Simulation summary

Compound	Symmetry	System	Method	Remark	Change in the rigid work of separation per O atom (from the pure crystal's) [eV]	Peak traction (in rigid separation, estimated at PBEsol's peak opening) [GPa]	Relative change in the peak traction (from the pure crystal's, estimated at PBEsol's peak opening) [%]
cobalt	P6$_3$/mmc, #194	brittle cleavage on a (0001) plane containing an interstitial oxygen layer, O areal density 4.78 nm⁻², i.e. 1 per 4 in-plane primitive cells, uncharged cell, interlayer spacing 1.98 Å at the cut	r²SCAN on rescaled PBEsol geometries	not checked against measurements	-2.22	24.0	-30.9